Simulation summary

At the RPBE on rescaled r²SCAN geometries level, cleavage through a sheet of Cu on Ir sites in the (111) plane of Ir [Fm-3m] (3.91 Cu per nm² or 1 per 4 primitive cells of the plane, neutral cell, cut between atomic planes 2.22 Å apart) (remark: not checked against measurements) shows a change in the rigid work of separation per Cu atom (from the pure crystal's) of -0.21 eV, a peak traction (in rigid separation, estimated at r2SCAN's peak opening) of 34.7 GPa and a relative change in the peak traction (from the pure crystal's, estimated at r2SCAN's peak opening) of -7.1 %.